Task: estimate the r2SCAN result for Ti4VO5 (C2/m).
Answer: mass per unit volume 5.04 g/cm^3, formation energy ΔE_cp relative to the most competing phases 33 meV per atom, atomisation energy per atom 6.44 eV atom⁻¹ and DOS at the Fermi level 0.20 per eV per atom